DFT results

| Compound | Case | Functional | Remark | Result |
|---|---|---|---|---|
| magnesium- and hafnium-codoped wurtzite AlN, with 8.33% and 8.33% of cation sites occupied, respectively | (0001) film, in-plane biaxial strain +2%, a single quasi-random Al40Mg4Hf4N48 configuration, best (lowest) unconstrained path found for reversing P in 48 f.u. | HSE06 on r2SCAN+rVV10 geometries | not checked against measurements | switching barrier E_b 68.7 meV per formula unit |
| Sc-doped polar orthorhombic Hf0.25Zr0.75O2 (Pca2₁) with Sc on 12.5% of cation sites and charge-compensating vacancies on 3.12% of O sites | cell relaxed to zero stress, single Zr21Hf7Sc4O62 SQS, all units switched together via the tetragonal structure | DFT-PBEsol | not checked against measurements; probably an upper bound | switching barrier E_b 13.8 meV per formula unit |
| Pca2_1 HfO2:(Al,Y) with 3.12% Al and 3.12% Y on the cation sublattice and 1.56% charge-compensating V_O on the O sublattice | cell relaxed to zero stress, single Hf30AlYO63 SQS, all units switched together via the tetragonal structure | DFT-r2SCAN | not checked against measurements; the tetragonal structure is distorted | switching barrier E_b 55.6 meV per formula unit; energy of the switched state referenced to the as-built state, dopants staying on the same sites 11.8 meV per formula unit; P_sp (half the switching charge along c) 46.0 μC cm⁻² |
| polar orthorhombic (Pca21) Hf0.5Zr0.5O2 with La on 3.12% of the cation sites and F on 1.56% of the anion sites | σ = 0, Zr16Hf15LaO63F SQS (one configuration), homogeneous P reversal through Pbcm, O anions traversing the metal planes | DFT-r2SCAN | not checked against measurements | switching barrier E_b 154.3 meV per formula unit; energy of the switched state referenced to the as-built state, dopants staying on the same sites 0.6 meV per formula unit; P_sp (half the switching charge along c) 67.8 μC cm⁻² |
| polar orthorhombic (Pca21) HfO2 with Al on 6.25% of the cation sites and H on 3.12% of the anion sites | zero stress, single Hf30Al2O62H2 SQS cell, homogeneous polarization switching with polar and spacer layers interchanged | r2SCAN+rVV10 | not checked against measurements; another path to the same state is lower | switching barrier E_b 94.6 meV per formula unit |
| cerium-doped wurtzite ZnO (4.17% of the cation sites) with 4.17% compensating cation vacancies | no applied stress, one quasirandom Zn44Ce2O48 supercell, single-domain homogeneous reversal by way of the h-BN-type structure | DFT-PBEsol | not checked against measurements; includes an atom's hop to another site | switching barrier E_b 126.9 meV per formula unit; energy of the switched state referenced to the as-built state, dopants staying on the same sites 8.7 meV per formula unit; P_sp (half the switching charge along c) 88.8 μC cm⁻² |
| wurtzite-type GaN with lutetium substituted on 33.3% of the cation sites | (0001) epitaxial film, biaxial strain of -1%, alloy modelled by one Ga32Lu16N48 SQS, spatially uniform P reversal passing through hexagonal BN-like layers | DFT-r2SCAN | not checked against measurements | switching barrier E_b 390.3 meV per formula unit; energy of the switched state referenced to the as-built state, dopants staying on the same sites 1.8 meV per formula unit; P_sp (half the switching charge along c) 116.3 μC cm⁻² |
| zinc- and titanium-codoped wurtzite AlN, with 8.33% and 8.33% of cation sites occupied, respectively | (0001) film, in-plane biaxial strain -3%, a single quasi-random Al40Zn4Ti4N48 configuration, best (lowest) unconstrained path found for reversing P in 48 f.u. | DFT-PBEsol | not checked against measurements; may be too low | switching barrier E_b 89.9 meV per formula unit |
| La- and W-codoped o-ZrO2 (Pca2₁), La at 12.5% and W at 6.25% of the cation sublattice | σ = 0, Zr26La4W2O64 SQS (one configuration), homogeneous P reversal through Pbcm, O anions traversing the metal planes | DFT-PBEsol | not checked against measurements | switching barrier E_b 140.2 meV per formula unit; energy of the switched state referenced to the as-built state, dopants staying on the same sites -4.1 meV per formula unit; P_sp (half the switching charge along c) 73.9 μC cm⁻² |
| La- and Ta-codoped o-HfO2 (Pca2₁), La at 6.25% and Ta at 6.25% of the cation sublattice | (001) film, in-plane biaxial strain 0%, a single quasi-random Hf28La2Ta2O64 configuration, best (lowest) unconstrained path found for reversing P in 32 f.u. | DFT-PBEsol | not checked against measurements | switching barrier E_b 38.1 meV per formula unit |
| lithium- and tantalum-codoped wurtzite GaN, with 12.5% and 12.5% of cation sites occupied, respectively | no applied stress, one quasirandom Ga36Li6Ta6N48 supercell, single-domain homogeneous reversal by way of the h-BN-type structure | HSE06 on r2SCAN+rVV10 geometries | not checked against measurements | switching barrier E_b 211.0 meV per formula unit |
| wurtzite ZnO with Na on 8.33% of the cation sites and In on 8.33% of the cation sites | stress-free, one quasi-random Zn40Na4In4O48 cell, uniform polarization reversal through the layered hexagonal structure | DFT (LDA) | not checked against measurements | switching barrier E_b 73.7 meV per formula unit; energy of the switched state referenced to the as-built state, dopants staying on the same sites 6.5 meV per formula unit; P_sp (half the switching charge along c) 80.8 μC cm⁻² |
| polar orthorhombic Hf0.5Zr0.5O2 (space group 29) with a cation-site Ti fraction of 12.5% | uniform switching through the tetragonal structure, (111) film, ε_biax = -2%, one quasirandom Hf14Zr14Ti4O64 cell | HSE06 on r2SCAN+rVV10 geometries | not checked against measurements; the tetragonal structure is distorted | switching barrier E_b 27.1 meV per formula unit |
| La-doped polar orthorhombic HfO2 (Pca2₁) with La on 6.25% of cation sites, compensating vacancies on 1.56% of O sites, and the dopants filling adjacent cation planes normal to b in turn | polarization flipped uniformly in a stress-free Hf30La2O63 cell, polar layers and nonpolar spacers trading roles | DFT-PBEsol | not checked against measurements; another path to the same state is lower | switching barrier E_b 91.5 meV per formula unit |
| Al- and W-codoped o-Hf0.5Zr0.5O2 (Pca2₁), Al at 6.25% and W at 3.12% of the cation sublattice | zero stress, single Zr15Hf14Al2WO64 SQS cell, homogeneous polarization switching with polar and spacer layers interchanged | r2SCAN+rVV10 | not checked against measurements; another path to the same state is lower | switching barrier E_b 50.7 meV per formula unit |
| zirconium-doped wurtzite Zn0.67Mg0.33O (4.17% of the cation sites) with 4.17% compensating cation vacancies | zero stress, single Zn28Mg16Zr2O48 SQS, lowest-energy unconstrained switching path found, 48 f.u. reversed | DFT (LDA) | not checked against measurements | switching barrier E_b 18.0 meV per formula unit |
| oxygen-deficient ferroelectric o-phase ZrO2 (Pca2_1), uncompensated, O-site vacancy fraction 1.56% | (111)-oriented film under +2% in-plane biaxial strain, Zr32O63 cell, homogeneous polarization reversal in which the polar layers become spacers and the spacers become polar | r2SCAN+rVV10 | not checked against measurements | switching barrier E_b 29.7 meV per formula unit; energy of the switched state referenced to the as-built state, dopants staying on the same sites 8.4 meV per formula unit; P_sp (half the switching charge along c) 48.2 μC cm⁻²; spontaneous polarization along the film normal 27.5 μC cm⁻² |
| wurtzite-type AlN doped with zinc on 4.17% of the cation sites and oxygen on 4.17% of the anion sites | no applied stress, one quasirandom Al46Zn2N46O2 supercell, single-domain homogeneous reversal by way of the h-BN-type structure | HSE06 on r2SCAN+rVV10 geometries | not checked against measurements | switching barrier E_b 222.5 meV per formula unit |
| polar orthorhombic (Pca21) ZrO2 with Pr on 6.25% of the cation sites and compensating vacancies on 1.56% of the O sites | stress-free, one quasi-random Zr30Pr2O63 cell, uniform polarization reversal through the tetragonal structure | DFT-PBEsol | not checked against measurements | switching barrier E_b 39.2 meV per formula unit; energy of the switched state referenced to the as-built state, dopants staying on the same sites 29.3 meV per formula unit; P_sp (half the switching charge along c) 47.3 μC cm⁻² |
| orthorhombic Pca2_1 ZrO2:Mg (3.12% of cation sites) with compensating vacancies on 1.56% and additional uncompensated vacancies on 1.56% of the O sites | cell relaxed to zero stress, single Zr31MgO62 SQS, all units switched together via the tetragonal structure | HSE06 on r2SCAN+rVV10 geometries | not checked against measurements | switching barrier E_b 37.0 meV per formula unit |
| polar orthorhombic (Pca21) ZrO2 | (011) film at +1% biaxial strain, uniform polarization reversal with the polar and spacer layers swapping roles | HSE06 on r2SCAN+rVV10 geometries | not checked against measurements | switching barrier E_b 43.6 meV per formula unit |
| polar orthorhombic (Pca21) ZrO2 with La on 6.25% of the cation sites and compensating vacancies on 1.56% of the O sites | (111) film at 0% biaxial strain, one quasi-random Zr30La2O63 cell, uniform polarization reversal through the tetragonal structure | DFT (LDA) | not checked against measurements | switching barrier E_b 42.4 meV per formula unit; energy of the switched state referenced to the as-built state, dopants staying on the same sites 36.4 meV per formula unit; P_sp (half the switching charge along c) 46.4 μC cm⁻² |
| Hf0.5Zr0.5O2, polar orthorhombic phase (Pca21) | (011) epitaxial film, biaxial strain of -3%, alloy modelled by one Hf16Zr16O64 SQS, spatially uniform switching by oxygen transit through the metal planes, via Pbcm | DFT-r2SCAN | not checked against measurements | switching barrier E_b 140.9 meV per formula unit; P_sp (half the switching charge along c) 66.0 μC cm⁻² |
| Pca2_1 ZrO2:(Al,Si) with 6.25% Al and 3.12% Si on the cation sublattice and 1.56% charge-compensating V_O on the O sublattice | σ = 0, Zr29Al2SiO63 SQS (one configuration), homogeneous P reversal through Pbcm, O anions traversing the metal planes | DFT-PBEsol | not checked against measurements; the polar phase is strongly distorted | switching barrier E_b 142.1 meV per formula unit; energy of the switched state referenced to the as-built state, dopants staying on the same sites 16.8 meV per formula unit; P_sp (half the switching charge along c) 81.8 μC cm⁻² |
| Al-doped polar orthorhombic HfO2 (Pca2₁) with Al on 12.5% of cation sites and charge-compensating vacancies on 3.12% of O sites | uniform switching through the tetragonal structure, (111) film, ε_biax = -2%, one quasirandom Hf28Al4O62 cell | DFT (LDA) | not checked against measurements; a more distorted form of the stress-free polar phase is lower; the tetragonal structure is distorted | switching barrier E_b 17.3 meV per formula unit; energy of the switched state referenced to the as-built state, dopants staying on the same sites -2.5 meV per formula unit; P_sp (half the switching charge along c) 45.6 μC cm⁻² |
| calcium- and zirconium-codoped wurtzite AlN, with 8.33% and 8.33% of cation sites occupied, respectively | (0001) film, in-plane biaxial strain 0%, a single quasi-random Al40Ca4Zr4N48 configuration, best (lowest) unconstrained path found for reversing P in 48 f.u. | DFT (LDA) | not checked against measurements | switching barrier E_b 76.2 meV per formula unit |
| polar orthorhombic (Pca21) HfO2 with Mg on 3.12% of the cation sites, compensating vacancies on 1.56% of the O sites and uncompensated vacancies on 1.56% of the O sites | stress-free, one quasi-random Hf31MgO62 cell, uniform polarization reversal through the tetragonal structure | DFT (LDA) | not checked against measurements | switching barrier E_b 69.1 meV per formula unit; energy of the switched state referenced to the as-built state, dopants staying on the same sites 18.3 meV per formula unit; P_sp (half the switching charge along c) 52.9 μC cm⁻² |
| zinc- and hafnium-codoped wurtzite Al0.75Sc0.25N, with 4.17% and 4.17% of cation sites occupied, respectively | zero stress, single Al32Sc12Hf2Zn2N48 SQS, lowest-energy unconstrained switching path found, 48 f.u. reversed | DFT (LDA) | not checked against measurements | switching barrier E_b 66.4 meV per formula unit |
| strontium- and germanium-codoped wurtzite GaN, with 12.5% and 12.5% of cation sites occupied, respectively | no applied stress, one quasirandom Ga36Sr6Ge6N48 supercell, single-domain homogeneous reversal by way of the h-BN-type structure | r2SCAN+rVV10 | not checked against measurements | switching barrier E_b 432.9 meV per formula unit; energy of the switched state referenced to the as-built state, dopants staying on the same sites -6.6 meV per formula unit; P_sp (half the switching charge along c) 126.2 μC cm⁻² |
| Gd-doped polar orthorhombic HfO2 (Pca2₁) with Gd on 6.25% of cation sites and charge-compensating vacancies on 1.56% of O sites | (001) epitaxial film, biaxial strain of 0%, alloy modelled by one Hf30Gd2O63 SQS, spatially uniform switching by oxygen transit through the metal planes, via Pbcm | DFT-r2SCAN | not checked against measurements | switching barrier E_b 173.7 meV per formula unit; energy of the switched state referenced to the as-built state, dopants staying on the same sites 3.9 meV per formula unit; P_sp (half the switching charge along c) 68.3 μC cm⁻² |
| Nd-doped polar orthorhombic HfO2 (Pca2₁) with Nd on 6.25% of cation sites and charge-compensating vacancies on 1.56% of O sites | uniform switching through the tetragonal structure, (001) film, ε_biax = -2%, one quasirandom Hf30Nd2O63 cell | r2SCAN+rVV10 | not checked against measurements; the tetragonal structure is distorted | switching barrier E_b 75.0 meV per formula unit; energy of the switched state referenced to the as-built state, dopants staying on the same sites 41.8 meV per formula unit; P_sp (half the switching charge along c) 53.8 μC cm⁻² |
| polar orthorhombic (Pca21) HfO2 with La on 3.12% of the cation sites and H on 1.56% of the anion sites | σ = 0, Hf31LaO63H SQS (one configuration), homogeneous P reversal through Pbcm, O anions traversing the metal planes | DFT (LDA) | not checked against measurements | switching barrier E_b 163.5 meV per formula unit; energy of the switched state referenced to the as-built state, dopants staying on the same sites -0.1 meV per formula unit; P_sp (half the switching charge along c) 66.9 μC cm⁻² |